DFT results

AlGaNiO4 (Imma, orthorhombic) | r2SCAN+U+rVV10 | volume: 9.7 Å³ per atom
NiCs2Se16 (P-4b2, tetragonal) | HSE06 | computed least direct gap: 1.70 eV